Simulation summary

Pt13Ag3 [P-6m2, No. 187] | Meep, on r2SCAN | WGP extinction ratio at 365 nm: 24.9 dB | wire-grid polarizer transmittance at 365 nm: 69 %